[revTPSS] MgTi2C (P63/mmc): atomic volume = 15 Å3/atom
[AM05] Mn3HgSe2Te2 (P3m1, #156) (remark: not the ground state): atomic volume = 29 Å3/atom